First-principles data

Bi2Pt2O7 (Fd-3m) / Meep, on r²SCAN with the gap of HSE06 / polarization extinction ratio (PER) of the wire grid at 248 nm: 41.5 dB / TM transmittance of the wire-grid polarizer at 248 nm: 32 %
In5Sn2Bi5 (C2/m) / r²SCAN+rVV10 / rigidity modulus: 6 GPa / modulus of elasticity: 18 GPa
Li3Pt4Al (Im-3m), spin-orbit: if heavy / Ziman's formula (on r²SCAN's electron-phonon coupling, with PBEsol's spin-orbit correction) / d ln ρ_e-ph/dT at room temperature (r2SCAN, SOC-corrected where applicable): 0.366 % per K
CuGaTi2O6 (C2/m) / DFT-r2SCAN / electronic contribution to the dielectric constant from r2SCAN: 4.97
Hg3Cd5As4Br4 (P2/m) / DFT-HSE06 / theoretical minimum direct energy gap: 1.72 eV
C20H56Br (Pm), wavelength: 633, thickness: 10 / DFT-r2SCAN / 633 nm reflectivity contrast between light polarizations: 74 points
Cs2I4O11 (P1) / DFT-HSE06 / enthalpy of formation: -0.54 eV atom⁻¹
KTl5O3 (P31m) / DFT-HSE06 / assured valence-band Fermi surface complexity factor N_v*K* from HSE06: 5.4 / assured hole density-of-states effective mass (HSE06): 1.92 mₑ / HSE06 Fermi surface complexity factor for electrons: 1.3 / HSE06 conduction-band effective mass in the light-mass direction: 0.17 mₑ / largest principal electron effective mass (HSE06): 0.34 mₑ / minimum same-k energy spacing from the lowest conduction band to the next near the conduction band minimum in HSE06: 0.78 eV
BaMnAlF7 (C2/c) / r²SCAN+U / largest local moment: 4.23 μ_B / saturation magnetization: 0.00 T / lowest energy among non-FM spin configurations, referenced to FM: -6 meV per magnetic atom
(10-17) Ca3Al2C2O2 surface (R-3m) / DFT-r2SCAN / ionization potential: 2.88 eV
TlSbO2 (Pbcm), gap: HSE06 / r²SCAN with the gap of HSE06, with independent particles / thickness for OD 3 at 193 nm: 84 nm / thin-film refractive index (n) at λ = 193 nm: 1.72 / thin-film extinction coefficient (k) at λ = 193 nm: 1.28
K4In3AlP4 (Pm) / r²SCAN+rVV10 / theoretical minimum direct energy gap: 1.06 eV
Cd8SbAsP2I4 (P1) / r²SCAN+rVV10 / crystal density: 5.19 g cm⁻³ / energy relative to competing phases: 25 meV/atom / cohesion energy: 2.16 eV atom⁻¹
Zr4Ni4GaGe2As (R3m) / Meep, on r²SCAN with the gap of HSE06 / polarization extinction ratio (PER) of the wire grid at 365 nm: 50.1 dB / TM transmittance of the wire-grid polarizer at 365 nm: 60 %
RaPbF6 (P2_1/c) / DFT-r2SCAN / cell volume per atom: 15.4 A^3/atom
(112) Hg2As3P surface (P2_1) / DFT-r2SCAN (remark: may be polar) / surface energy σ: 0.39 J/m2